Within TASK, iron substituting for indium near the interface of amorphous HfO2 on amorphous In2O3 (3.0 angstroms inside the In2O3 (amorphous) from interface 1) (remark: one site in one model; a metastable level in HSE06; the glass itself may hold the carrier) is found to have a defect level (+1/0) above EV of a-In2O3 of 0.89 eV.